Crystal; Symmetry; Functional; Result
V₃O₇; Pmmn; r2SCAN+U+rVV10; J_s 0.097 T
TlAcCl; R3̄m; r2SCAN+rVV10 shifted to the HSE06 gap; "ordinary-ray index of refraction at a wavelength of 589 nm 4.67; refractive index n_c at 589 nm 4.63"